Formula & Symmetry & Case & Functional & Phonon frequency at 50% of cumulative κ$_{lat}$ (grain size 100 nm) [1/cm] & Phonon frequency at 90% of cumulative κ$_{lat}$ (grain size 100 nm) [1/cm] \\
\hline
SrZr(PO4)2 & P-1 & at 300 K & r2SCAN meta-GGA & 64 & 314 \\
alpha-phosphorus(V) nitride & C2/c & at 600 K & r2SCAN meta-GGA & 222 & 671 \\